DFT results

Within r2SCAN, the (0001) surface of YAg2Zn3 in P6/mmm (ending in YAg2 over 3 Zn) is found to have a work function of 4.46 eV.

the tetragonal BaZnAsF(101) surface in P4/nmm, #129 (Ba termination above ZnF) was studied in r2SCAN, where its outer atoms move out from slab middle (Ba) equals -0.14 Å.

Within r2SCAN, a (110) slab of monoclinic BaN2 (barium pernitride) in C2/c, #15 (N termination above N) is found to have a work function of 2.61 eV.

Within r2SCAN, an isolated W solute atom in Pd (palladium) (remark: it replaces Pd) is found to have a heat of solution from its element of -0.96 eV, a heat of solution at saturation of 0.00 eV, a change of volume of -1.5 Å³ per solute atom and a solute moment of -0.1 μB.